Computed values

MgLa2Co2 (Immm), (010) surface, 5.7 Å film | rMS-RPBEl | calculated band gap 0.0 eV
HfMoN2 (P-6m2), W substituting for Hf, 12.5% W | DFT-PBEsol | density of states within about 0.4 eV of the Fermi level 0.433 states/eV per atom
Li2 Se2 Si1 Te1 (Cmc21, #36) | PET-OMat-S+D3(BJ) (machine-learned potential) | volume 24 Å³/atom
Ba4 Co1 O8 Ti1 (Cmmm, #65) | DFT-PBEsol | net magnetic moment 0.1 μB/atom